Calculations on thermal ALD of Rh on Rh(111) using Rh(acac)(CO)₂ and (CH₃)₃CNH₂ (doses: 10 Pa for 2 s then 100 Pa for 10 s, with 5 s purges, acac: acetylacetonate) with a mean-field microkinetic model on rev-vdW-DF2 (worse than guessing on published processes) (remark: this model missed its lab check; the model has no sink for the precursor's carbon, so any that stays limits growth; no growth of Rh, with solid C favoured; that may be false, as this functional puts deposition too far uphill; not yet steady) yield a net Rh growth per cycle at 100 °C of 0.011 atoms/nm².